Calculated properties

At the r2SCAN meta-GGA level, a neutral missing O atom in Ac4(AsO3)3(AsO4) [No. 1] (under oxygen-rich conditions) shows a formation energy of 2.41 eV.
At the r2SCAN meta-GGA level, a neutral missing O atom in BaTa2O3(AsO4)2 [No. 155] (under oxygen-rich conditions) shows a formation energy of 2.03 eV.
According to r2SCAN meta-GGA, a neutral missing O atom in Si4BAsO12 [No. 1] (under oxygen-rich conditions) has a formation energy of 1.41 eV.
According to r2SCAN meta-GGA, a neutral O vacancy in Hg2CrO5 [C2/m] (O-rich) has a formation energy of 1.40 eV.
At the r2SCAN meta-GGA level, a neutral Si vacancy in Li5Si2BO8 [Pc] (Si-rich) shows a formation energy of 12.16 eV.
According to r2SCAN meta-GGA, a neutral missing O atom in magnesium gallate [No. 160] (under oxygen-rich conditions) has a formation energy of 5.26 eV.
At the r2SCAN+U level, a neutral O vacancy in CuCr2O7 [C2] (O-rich) shows a formation energy of 1.43 eV.
According to r2SCAN meta-GGA, a neutral missing O atom in barium yttrium iron oxide Ba2YFeO6 [No. 225] (under oxygen-rich conditions) has a formation energy of 2.20 eV.
At the r2SCAN meta-GGA level, a neutral O vacancy in KTaO3 [Pm-3m] (O-rich) shows a formation energy of 6.06 eV.
According to r2SCAN meta-GGA, a neutral missing Ca atom in calcium metaborate-I (under calcium-rich conditions) has a formation energy of 11.93 eV.
At the r2SCAN+rVV10 level, a neutral missing Se atom in copper gallium aluminum selenide Cu2GaAlSe4 [No. 82] (under selenium-rich conditions) shows a formation energy of 3.15 eV.
At the r2SCAN meta-GGA level, a neutral Al vacancy in CsAlSe2 [C2/c] (Al-rich) shows a formation energy of 4.96 eV.
According to r2SCAN meta-GGA, a neutral missing Ti atom in TiPt3 intermetallic [No. 194] (under titanium-rich conditions) has a formation energy of 4.31 eV.
According to r2SCAN meta-GGA, a neutral missing O atom in strontium cobalt niobium oxide Sr2CoNbO6 [No. 225] (under oxygen-rich conditions) has a formation energy of 4.77 eV.
At the r2SCAN+U level, a neutral missing O atom in chromium vanadium oxide CrVO5 [No. 5] (under oxygen-rich conditions) shows a formation energy of 0.81 eV.
At the r2SCAN meta-GGA level, a neutral missing O atom in AgCdSb2O7 [No. 115] (under oxygen-rich conditions) shows a formation energy of 0.74 eV.